* hexagonal LiTi₃N₂ in No. 194: DFT-r2SCAN magnetic moment 0.00 μB per atom
* rhombohedral TiS₂ (titanium(IV) sulfide) in No. 166: rev-vdW-DF2 magnetic moment 0.00 μB per atom
* tetragonal RbCuO in No. 139: r²SCAN+rVV10 magnetic moment 0.00 μB per atom
* rhombohedral Ba₃SeO₆ in No. 148: r²SCANh magnetic moment 0.00 μB per atom
* tetragonal Zr₂TaC₃ in No. 139: DFT-r2SCAN magnetic moment 0.00 μB per atom
* monoclinic SrP₂ in No. 14: DFT-r2SCAN magnetic moment 0.00 μB per atom
* tetragonal palladium(II) fluoride: DFT-r2SCAN magnetic moment 0.00 μB per atom
* orthorhombic ordered Hf₀.₅Ti₀.₅Si₂ in No. 38: DFT-r2SCAN magnetic moment 0.00 μB per atom
* orthorhombic La₄GeTe₃ in No. 65: DFT-r2SCAN magnetic moment 0.00 μB per atom
* monoclinic K₂GeTe₄ in No. 14: DFT-HSE06 magnetic moment 0.00 μB per atom
* orthorhombic Ti₃Nb₂B₆ in No. 65: DFT-r2SCAN magnetic moment 0.00 μB per atom
* orthorhombic La₂ThS₅ in No. 62: DFT-r2SCAN magnetic moment 0.00 μB per atom
* trigonal HgAs₂ in No. 164: r²SCAN+D4 magnetic moment 0.00 μB per atom
* tetragonal CuZn₂AlSe₄ in No. 121: DFT-r2SCAN magnetic moment 0.00 μB per atom
* SbO2(OH) in Fdd2: DFT-r2SCAN magnetic moment 0.00 μB per atom
* Ag2HgGeTeS3 in Cm: r²SCANh magnetic moment 0.00 μB per atom
* Ga4V2O9 in C2/m: DFT-r2SCAN magnetic moment 0.00 μB per atom
* hexagonal CaAl₉HfO₁₅(BO₃) in No. 176: DFT-r2SCAN magnetic moment 0.00 μB per atom
* monoclinic K₂Sb₄S₇ in No. 15: HSE06+D3 magnetic moment 0.00 μB per atom
* monoclinic LaPtAu₂ in No. 15: DFT-r2SCAN magnetic moment 0.00 μB per atom
* tetragonal LuFe₄P₂ in No. 136: DFT-PBEsol (remark: the magnetic order is undecided) magnetic moment 0.32 μB per atom
* rhombohedral GaSn₂Bi in No. 160: DFT-r2SCAN magnetic moment 0.00 μB per atom
* tetragonal HfNbCu in No. 129: DFT-r2SCAN magnetic moment 0.00 μB per atom
* alpha-Mg2V2O7 in P21/c: DFT-HSE06 magnetic moment 0.00 μB per atom
* orthorhombic Sc₂BeSi₃ in No. 69: DFT-r2SCAN magnetic moment 0.00 μB per atom
* MAB phase manganese aluminum boride: DFT-r2SCAN magnetic moment 0.00 μB per atom
* In5Sn2Bi5 in C2/m: r²SCAN+rVV10 magnetic moment 0.00 μB per atom
* cubic TbTe (terbium monotelluride) in No. 225: r²SCAN+rVV10 (remark: 4f moments left out) magnetic moment 0.00 μB per atom
* tetragonal Mn₂Rh in No. 139: DFT-r2SCAN magnetic moment 0.00 μB per atom
* orthorhombic Li₂TaN₂F in No. 59: optB86b-vdW magnetic moment 0.00 μB per atom
* trigonal NdCu₃S₃ in No. 162: DFT-HSE06 (remark: 4f moments left out) magnetic moment 0.00 μB per atom
* rhombohedral LaOF in R-3m: DFT-r2SCAN magnetic moment 0.00 μB per atom